Computed values

formula & symmetry & theory & low-frequency dielectric constant \\
\hline
triclinic Li$_7$NbO$_6$ & No. 1 & HSE & 15 \\
monoclinic samarium metaborate & No. 15 & HSE & 9 \\
CaMgO2 & P-4m2 & HSE & 6 \\
trigonal Mg$_2$O$_3$V & No. 164 & r2SCAN+U, with HSE06's ε∞ & 9 \\
tetragonal tantalum oxide phosphate & No. 85 & r²SCAN & 12 \\
orthorhombic AlGd$_3$O$_6$ & No. 36 & r2SCAN+rVV10, with HSE06's ε∞ & 14 \\
yavapaiite-type BaGeO$_8$P$_2$ & - & r2SCAN0 & 8 \\
orthorhombic Ag$_2$CaSe$_4$Si & No. 23 & r2SCANh & 15 \\
tetragonal In$_2$P$_4$SnZn & No. 121 & r2SCANh & 12 \\
calcite-type iron(III) borate & No. 167 & r2SCAN+U, with HSE06's ε∞ & 14 \\
aluminate sodalite Al$_6$Ca$_4$O$_{12}$Te & - & r2SCANh & 8 \\
Ba5Nb3O13 & P63/m & GGA-PBEsol & 11 \\